Calculated properties

ordered CrBr2.5Cl0.5, freestanding sheet; SevenNet-l3i5 (machine-learned potential) (remark: doubtful: the cell and its end members may not have kept one structure); mixing energy relative to isostructural CrCl3 and CrBr3 sheets: 4.993 meV atom⁻¹